Calculated properties

compound; symmetry; case; theory; average cell edge a reduced to the host unit cell [angstrom]
W; #229; ordered alloy with Zn substituting for 1 of 16 W atoms, neutral W15Zn supercell, space group Pm-3m; DFT-PBEsol; 3.146